Calculated properties

Q: What does DFT-r2SCAN give for a near-interface O vacancy with incorporated H in the Al2O3/Si(001) stack (0.2 Å into the amorphous Al2O3 from interface 1, the upper (001) face of Si against Al2O3) (remark: one site in one model; not checked against measurements)?
A: The binding energy (positive if bound) relative to interstitial H 6.4 Å into the amorphous Al2O3 (Fermi level at the VBM of Si) is -0.15 eV and the binding energy (positive if bound) relative to interstitial H 6.4 Å into the amorphous Al2O3 (Fermi level at mid-gap of Si) is -0.15 eV.